1. Ba₄B₁₁O₂₀F (No. 36): DFT-r2SCAN largest electronic linear electro-optic coefficient r^el 0.51 pm/V
2. Zn₃Sb₄O₆F₆ (No. 217): DFT-r2SCAN largest electronic linear electro-optic coefficient r^el 0.48 pm/V, index of refraction (n) 1.863
3. CuAgBa₂S₂F₂ (No. 115): DFT-r2SCAN largest electronic linear electro-optic coefficient r^el 0.11 pm/V
4. MoCaSrBaO₆ (No. 216): DFT-r2SCAN largest electronic linear electro-optic coefficient r^el 0.13 pm/V, index of refraction (n) 2.09